- Zn3WN4 [No. 121]: PBEsol bulk modulus K 164 GPa
- Hg2Cd4SeTe5 [No. 156]: PBEsol bulk modulus K 43 GPa